Simulation summary

At the optB88-vdW//rev-vdW-DF2 level, the (011) face of hafnium monosilicide (Pnma) (outer planes as cut: Hf2/Hf2/Si2/Si2 at depths of 0.0/0.8/1.6/2.2 Å, axes: 6.9 × 3.8 × 5.2 Å) (remark: not checked against measurements) shows a γ_surf (at mid-range chemical potentials) of 2.85 J/m2.
At the RPBE level, TiAl (P4/mmm) (L10 structure, in tension along [001], other stresses relaxed) shows a true stress σ at a tensile strain of 1% of 1.16 GPa, a true stress σ at a tensile strain of 2.5% of 2.90 GPa, a true stress σ at a tensile strain of 5% of 5.73 GPa, a true stress σ at a tensile strain of 7.5% of 8.40 GPa, a true stress σ at a tensile strain of 10% of 10.8 GPa and a true stress σ at a tensile strain of 12.5% of 13.4 GPa.
According to harmonic transition-state theory on r2SCAN+rVV10//rev-vdW-DF2, the reaction Mo((CH3)3CN)2(N(CH3)2)* → Mo((CH3)3CN)2* + N(CH3)2* on Mo/N-terminated β-Mo2N(001) (remark: the same calculation in rev-vdW-DF2 missed its lab check on barriers; the program warned about an electronic state) has a log10 k_fwd (s⁻¹) at 200 °C of 6.2, a log10 k_fwd (s⁻¹) at 300 °C of 7.6, a log10 k_fwd (s⁻¹) at 400 °C of 8.5 and a log10 of the reverse rate coefficient in s⁻¹ per surface site at 300 °C, for unit coverages of the reacting species of 5.3.
At the LAK on r2SCAN geometries level, a Ga atom (bonded to 4 O; 3.39 Å from the defect) at interstitial H (charge -1; as H on metal; nearest metals In at 1.8 Å, Ga at 2.1 Å, Ga at 3.1 Å, Ga at 3.4 Å and Ga at 3.7 Å) in amorphous oxide of In and Ga in the atomic ratio 1:2 (remark: such values missed their lab check; a learned potential made the glass; usually not the lowest form at this charge) shows a nuclear quadrupole coupling constant C_Q of ⁷¹Ga of 6.1 MHz.
At the r2SCAN+rVV10 + harmonic transition-state theory on rescaled rev-vdW-DF2 geometries and vibrations level, inward diffusion of F at the Al/Ir-terminated IrAl(110) surface (2.0 F atoms/nm², from its most stable site up to 2.15 Å deep to that 2.15 to 4.3 Å deep) (remark: not checked against measurements; a whole plane shifted sideways, so it may depend on the slab's size) shows a decimal logarithm of the rate constant k in reciprocal seconds at 200 °C of 4.8, a decimal logarithm of the rate constant k in reciprocal seconds at 300 °C of 6.2 and a decimal logarithm of the rate constant k in reciprocal seconds at 400 °C of 7.1.
According to r2SCAN+rVV10, a C atom (in C3H6O2; bonded to 2 O and C, and to C of the surface) of reacted EtCOOH (turned into C4H9O2 (with CH3 from the slab, on Si)) on trimethylsilylated α-cristobalite SiO₂(101) (2.4 OSiMe3/nm², 2.4 OH/nm²) (θ = 0.61 nm⁻²) (remark: one of several forms of this termination; other products may be lower) has a d(C–O) of 1.42 Å, a C–C bond length of 1.53 Å, a carbon–carbon bond length to the surface of 1.52 Å and a height h above the top non-H atom of the adsorbate-free slab of -0.3 Å.
According to ωB97M-V//PBE0-D3(BJ), the gas-phase reaction SnH3(iBu) → SnH4 + Me2C=CH2 (remark: not checked against measurements) has a ΔH‡_298K for a single step of 310.0 kJ mol⁻¹, a single-step barrier height in Gibbs free energy at 298 K and 1 bar of 314 kJ mol⁻¹, a single-step barrier height in Gibbs free energy at 500 K and 1 bar of 315 kJ mol⁻¹ and a single-step barrier height in Gibbs free energy at 700 K and 1 bar of 316 kJ mol⁻¹.
At the PBEsol on HSE06 geometries level, fluorine incorporated on the nitrogen sublattice adjacent to a gallium vacancy in wurtzite gallium nitride (charge +2, spin 3/2, about Cs symmetry, nucleus: F with 3 Ga at 2.09 to 2.14 Å, part of the defect, 3.56 Å from the atom with the most spin) (remark: a state with opposed spins is lower; the ground state is unsure) shows an atomic spin population (Voronoi partitioning) of 0.006 electrons.
According to RPBE//PBE0-D3(BJ), the gas-phase reaction Al(EtCp)Cl2 → Al(CH3)Cl2 + cyclo[C(CH2)CHCHCHCH] (remark: the same calculation in ωB97M-V missed its lab check on main-group barriers; a bond opens before this saddle, over an unknown barrier) has an activation enthalpy ΔH‡ at 298 K, one step of 175.9 kJ mol⁻¹.
According to binary-encounter-Bethe (BEB) theory on Hartree-Fock orbitals with an ωB97M-V threshold, gaseous WF5(OEt) (name: ethoxopentafluorotungsten) (remark: not checked against measurements; Hartree-Fock's electronic state may differ from DFT's) has a total cross section for ionization by electron impact at 200 eV of 12.3 Å², a total cross section for ionization by electron impact at 500 eV of 8.07 Å² and a total cross section for ionization by electron impact at 1000 eV of 5.12 Å².
At the ωB97X-D3(BJ) level, the CuCl···SiHCl₃ precursor complex on the gas-phase silylation pathway to Cu(SiCl₃) + HCl (2S+1 = 1) shows a Cu–Cl distance (bond broken in the reaction) of 2.09 Å, a Cu-Cl Mayer bond order (bond broken by the reaction) of 0.97, a H–Si distance (bond broken in the reaction) of 1.46 Å, a H-Si Mayer bond order (bond broken by the reaction) of 0.95, a d(Cu–Si) for the bond formed by the reaction of 2.93 Å and a Mayer bond order of the new Cu–Si bond made by the reaction of 0.08.
At the r2SCAN+rVV10//rev-vdW-DF2 level, the CH₃C(CH₂)CH₃ adsorbate on the Al/Co-terminated CoAl(110) facet (remark: the same calculation in rev-vdW-DF2 missed its lab check on binding energies; the slab's lower magnetic state isn't used) shows an adsorption free energy in the harmonic approximation at 200 °C and 10 Pa of -0.14 eV, an adsorption free energy in the harmonic approximation at 300 °C and 10 Pa of 0.14 eV and an adsorption free energy in the harmonic approximation at 400 °C and 10 Pa of 0.41 eV.
At the LDA + Landauer transport level, the L10 TiAl(101) / 4 atomic planes of hcp Ru(0001) / L10 TiAl(101) junction (in bottom-up order, commensurate supercell of 2:4:2 surface cells, at most 2.7% strain, no twist between close-packed rows, electrodes mutually aligned) (remark: the same calculation in r2SCAN missed its lab check on sharp joins of pure metals; an idealized interface; its magnetic state is unsure) shows a spin-up resistance-area product of 2.86 fΩ m² and a specific resistance, ↓ spin channel only of 2.86 fΩ m².
At the r²SCAN level, the exchange of a solute Mo atom with a neighboring Rh vacancy in rhodium (Fm3̄m) (hop length 2.69 Å, hop vector (0, 0.5, 0.5) in units of the lattice vectors a, b, c) (remark: not checked against measurements) shows a migration barrier of 2.18 eV.
According to rev-vdW-DF2, CO adsorbed on Co(0001) (supercell area of 0.85 nm²) has a WF at 14.1 per nm² of 7.18 eV and a mean Bader charge per adsorbate at 14.1 per nm² of -0.27 e.
At the r²SCAN level, the 12 non-hydroxyl O atoms (those within 4 Å of the defect) at interstitial H (charge -1; as a hydroxyl; nearest metals In at 2.6 Å, In at 2.6 Å, Zn at 2.7 Å, In at 2.7 Å and Zn at 2.7 Å) in amorphous oxide of In and Zn in the atomic ratio 1:1 (remark: not checked against measurements; a learned potential made the glass; the structure isn't a minimum in HSE06; it may ionize in a larger cell; metals trap two of the electrons, and in HSE06 such forms are almost never as stable as charge +1; includes a lasting rearrangement of the glass; without the cell's charged background, about 0.2 eV higher per unit of positive charge) shows a mean initial-state chemical shift in O 1s binding energy with respect to the same sites in the defect-free host of -0.24 eV.
At the r2SCAN+rVV10 level, the reaction O-H* + O-SiH2I* → (O)2SiH2* + HI (later ligand exchange; following O-H* + SiH2I2 → O-SiH2I* + HI; the grafted Si is bonded to one O of the surface) on hydroxylated alpha-Al₂O₃ (0001) surface with 15.3 bridging OH groups per square nanometre (1.37 nm² supercell) (remark: this method missed its lab check on barriers; a lower path may exist; other bonds change too; the products lie above the transition state; the saddle covers only part of the step) shows an overall reaction barrier, maximum energy rise from any state to a subsequent state, including product desorption of 1.02 eV.
At the RPBE//r2SCAN+rVV10 level, hydroxyl-terminated monoclinic-phase HfO₂(1̄11) carrying 2.3 singly coordinated and 2.3 bridging OH groups per nm², after 0.8 OH groups per nm² were each replaced by one F (1.31 nm² supercell) shows a ΔE_vac vs. the unmodified surface (referenced to the potential deep in the slab) of -0.05 eV.
At the r2SCAN+rVV10 level, Si-substituted HfO₂ with the tetragonal P42/nmc structure and an Si cation fraction of 9.38% (no applied stress, one SQS realization with cell contents Hf₂₉Si₃O₆₄) (remark: not checked against measurements; the tetragonal cell is distorted, and is tetragonal only on average) shows a bulk modulus (Voigt–Reuss–Hill average) of 213 GPa and a shear modulus (Voigt–Reuss–Hill average) of 45 GPa.
According to PBE0-D3(BJ)//ωB97X-D3(BJ), the gas-phase dissociative electron attachment e⁻ + TiF2Cl → TiFCl⁻ + F (remark: not checked against measurements; a ground state's spin is unsure) has a thermochemical threshold Eth(0 K) of 5.11 eV.
According to r2SCAN+rVV10, Ce-substituted Hf₀.₂₅Zr₀.₇₅O₂ with the tetragonal P42/nmc structure and an Ce cation fraction of 6.25% (no applied stress, one SQS realization with cell contents Zr₂₃Hf₇Ce₂O₆₄) has an ECN of O of 3.4 and a mean bond distance of O to its bonded neighbours of 2.162 Å.
According to rev-vdW-DF2, Co2 cluster on H-terminated Si(111) (one H per top Si atom) (lowest energy found, reactions with the surface allowed) (remark: the same calculation in r2SCAN+rVV10 missed its lab check; an atom lies within the surface; includes the cost of raising sunken adatoms to the surface; it reacts with the surface, and a lower structure may well be missing) has a binding energy per atom relative to isolated adatoms (positive = bound) of 0.03 eV.
According to r²SCAN, fluorine incorporated on the oxygen sublattice adjacent to fluorine in an interstitial position in IGZO (P2/m) (Ga and Zn in ordered rows, defect charge 0, O site: O–Ga 1.89–1.90 Å (×2), O–Zn 1.99–2.34 Å (×2)) has a q_Bader(O) for one atom 4.0 Å from the defect center of -1.30 e, a q_Bader(Ga) for one atom 4.6 Å from the defect center of 1.92 e, a q_Bader(O) for one atom 5.0 Å from the defect center of -1.31 e and a q_Bader(O) for one atom 5.4 Å from the defect center of -1.31 e.
According to transition-state theory on rev-vdW-DF2//r2SCAN+rVV10 (no better than guessing on published processes), the initial uptake of tetrakis(dimethylamido)hafnium after the inhibitor butanethiol (100 Pa; a layer with a one-molecule gap in each cell wherever it stays) on Si0.5Ge0.5(100)-(2×1), with one H on each dimer atom versus amorphous HfO2 with 6.7 OH per nm² (precursor partial pressure 10 Pa) (remark: this method missed its lab check on sticking probabilities; first steps on ideal surfaces, not a film's selectivity; one patch of a glass that a learned potential made; the limits are for a further step that takes 1 s or no time; this approach missed its lab check on selectivity; uptake on H-terminated SiGe may be too low; uptake on HfO2 is rough) has a lower bound on log10 S at 150 °C (S being the uptake rate on H-terminated SiGe divided by that on HfO₂) of -3.0, a lower bound on log10 S at 250 °C (S being the uptake rate on H-terminated SiGe divided by that on HfO₂) of -3.7, an upper bound on the difference in log10 uptake rate at 150 °C (H-terminated SiGe minus HfO₂) of -2 and an upper bound on the difference in log10 uptake rate at 250 °C (H-terminated SiGe minus HfO₂) of -1.